Simulation summary

PBEsol ΔSCF on r2SCAN+rVV10 geometries predicts that a surface Ta atom (bonded to 10 Ta, and to Cl and W of the adsorbate; 0.1 Å above the adsorbate-free surface's top heavy atom) beside the adsorbed product of the step WCl4* → WCl3* + Cl* (earlier: WCl5 dissociates at its bond to Cl) on bare Ta(110) (coverage 0.81 per nm²) (remark: its lab check passed, but had no case like this; the product may have lower forms) has a Ta 4f7/2 core-level binding energy (CLBE, Fermi-level reference, aligned to one measured peak) of 22.14 eV and a Ta 4f7/2 binding energy shift relative to the substrate peak of 0.57 eV. r2SCAN ΔSCF on r2SCAN+rVV10 geometries predicts that a surface Ta atom (bonded to 5 N, and to Cl of the adsorbate; 0.7 Å below the adsorbate-free surface's top heavy atom; one of 2 alike) beside intact adsorbed TiCl4 on clean (100) facet of the cubic polymorph of TaN (distorted structure) (0.65 nm⁻² coverage) (remark: its lab check passed, but had no case like this; the thin slab distorts; the surface is metastable, as it has a lower form; the slab is probably too thin, so it may be 0.4 eV off; its calibration, in a metal, may not carry over) has a Ta 4f7/2 core-level binding energy (CLBE, Fermi-level reference, aligned to one measured peak) of 24.10 eV.